{"compound": "La3Ga2Ge2", "space_group": "C2/m, monoclinic", "method": "r2SCAN", "L*": 75, "color coordinate a*": -1, "b*": 3, "colour coordinate C* (CIELAB)": 3}
{"compound": "K3Gd3P4S16", "space_group": "C2/c", "method": "r2SCAN+rVV10", "CBM effective mass [m₀]": 13.00}
{"compound": "Hf2Mn", "space_group": "Fd-3m, cubic", "method": "r2SCAN", "per-atom electron population of the occupied Hf(5d) states": 3.1, "Hf 5d-band center vs. EF (occupied states) [eV]": -1.75, "per-atom electron population of the occupied Mn(3d) states": 5.7, "Mn 3d-band center vs. EF (occupied states) [eV]": -2.49}
{"compound": "Ag2(NO3)Cl", "space_group": "Pnma, orthorhombic", "method": "r2SCAN", "linear pressure coefficient of Eg [meV/GPa]": -69.4, "calculated V(dE_g/dV) [eV]": 2.69, "bulk modulus (K) [GPa]": 38.8}
{"compound": "Sr3YAl8", "space_group": "R3m, rhombohedral", "method": "r2SCAN", "L*": 80, "color coordinate a*": -2, "b*": -1, "colour coordinate C* (CIELAB)": 2}
{"compound": "Ba2Zn2As2O", "space_group": "C2/m, monoclinic", "method": "r2SCAN", "single-crystal elastic constant C44 [GPa]": 30.6, "single-crystal elastic constant C55 [GPa]": 34.5, "single-crystal elastic constant C66 [GPa]": 30.3, "single-crystal elastic constant C15 [GPa]": 2.3, "single-crystal elastic constant C25 [GPa]": 11.2, "single-crystal elastic constant C35 [GPa]": -0.7}
{"compound": "WFe3Pd12", "space_group": "P4/mmm", "method": "r2SCAN", "tungsten 5d density of states at the Fermi energy per eV per tungsten atom": 1.05, "iron 3d density of states at the Fermi energy per eV per iron atom": 0.42, "palladium 4d density of states at the Fermi energy per eV per palladium atom": 0.25}
{"compound": "LiAsO3", "space_group": "C2/c", "method": "r2SCAN shifted to the HSE06 gap", "refractive index n for 589 nm light polarised at 6° to the c axis": 1.70, "refractive index nb at 589 nm": 1.75, "n (λ = 589 nm, E nearly ⊥ bc)": 1.76}
{"compound": "Y8Pt3Se4S", "space_group": "R-3m, rhombohedral", "method": "r2SCAN", "NN Y–Pt separation [Å]": 2.81, "NN Y–S separation [Å]": 2.86, "NN Y–Se separation [Å]": 2.93}
{"compound": "CsLi2OsBr8", "space_group": "P-1", "method": "r2SCAN+rVV10", "splitting between the top valence band and the next same-spin band [eV]": 0.00}
{"compound": "Cs2UO2(P2O7)", "space_group": "Pmmn, orthorhombic", "method": "HSE06", "calculated bandgap [eV]": 4.36}
{"compound": "PbPdTeO6", "space_group": "P-31c, trigonal", "method": "r2SCAN", "NN Te–O separation [Å]": 1.94, "NN Pd–O separation [Å]": 2.00, "NN Pb–O separation [Å]": 2.53}
{"compound": "NbVW2S8", "space_group": "Pmm2, orthorhombic", "method": "r2SCAN+rVV10", "D(EF) with spin-orbit interaction [per eV per atom]": 0.30, "cohesive energy with SOC [eV per atom]": 5.33}
{"compound": "Y4AuSe2S", "space_group": "P2/m, monoclinic", "method": "r2SCAN", "bulk modulus B0 [GPa]": 76}
{"compound": "Ge19P4Br4 clathrate", "method": "r2SCAN+SOC", "r²SCAN bandgap including SOC [eV]": 1.84}
{"compound": "Pd2AuIn2", "space_group": "P4/mbm, tetragonal", "method": "r2SCAN", "optical reflectivity R at 450 nm [%]": 57, "optical reflectivity R at 550 nm [%]": 58, "optical reflectivity R at 633 nm [%]": 59, "optical reflectivity R at 650 nm [%]": 59}
{"compound": "RhSnS4", "space_group": "C2/m", "method": "r2SCAN+rVV10", "L*": 62, "color coordinate a*": 0.00, "b*": -10, "colour coordinate C* (CIELAB)": 10}
{"compound": "ScRuIrAl", "space_group": "F-43m, cubic", "method": "r2SCAN", "average Bader volume of Sc [Å^3]": 8.9, "average Bader volume of Ru [Å^3]": 20.2, "average Bader volume of Ir [Å^3]": 24.3, "average Bader volume of Al [Å^3]": 5.9}
{"compound": "Hf2Rh3Sn2", "space_group": "R3m, rhombohedral", "method": "r2SCAN", "plasma frequency [eV]": 1.89, "Fermi-surface rms average of vF [×10⁵ m/s]": 2.38, "ρλ [×10⁻¹⁶ Ω m²]": 34.6, "minimum unscreened plasma frequency [eV]": 1.73, "largest principal plasma frequency [eV]": 1.96, "ρλ product along the best axis [×10⁻¹⁶ Ω m²]": 32.5}
{"compound": "YGa2Al", "space_group": "P4/mmm, tetragonal", "method": "r2SCAN", "remark": "metallic, and in good metals electrons carry most of the heat", "bulk/shear modulus ratio": 1.55, "longitudinal elastic wave velocity (vl) [km s⁻¹]": 4.99, "transverse acoustic velocity [km s⁻¹]": 2.94, "mean sound speed [km s⁻¹]": 3.26, "Debye temperature [K]": 363, "κph,min [W m-1 K-1]": 0.85}
{"compound": "TiNbMo2", "space_group": "Fm-3m", "method": "r2SCAN", "bulk modulus B0 [GPa]": 202}
{"compound": "Nb2Si", "space_group": "P-62m, hexagonal", "method": "r2SCAN", "plasma frequency [eV]": 2.90, "Fermi-surface rms average of vF [×10⁵ m/s]": 2.27, "ρλ [×10⁻¹⁶ Ω m²]": 15.1, "minimum unscreened plasma frequency [eV]": 2.36, "largest principal plasma frequency [eV]": 3.76, "ρλ product along the best axis [×10⁻¹⁶ Ω m²]": 9.39}
{"compound": "HfZr2Se4", "space_group": "C2/m, monoclinic", "method": "r2SCAN", "EFG tensor eigenvalue Vzz for Hf [×10²¹ V/m²]": -19.8, "EFG asymmetry (Hf)": 0.71, "abs(CQ) for Hf [MHz]": 1614, "maximum hafnium nuclear quadrupole resonance (NQR) frequency [MHz]": 327, "EFG tensor eigenvalue Vzz for Zr [×10²¹ V/m²]": -4.02, "EFG asymmetry (Zr)": 0.02}
{"compound": "BaMg2IrGe", "space_group": "P4/mmm, tetragonal", "method": "r2SCAN", "average Ba Bader charge [e]": 0.94, "average Mg Bader charge [e]": 1.34, "average Ir Bader charge [e]": -3.23, "average Ge Bader charge [e]": -0.40}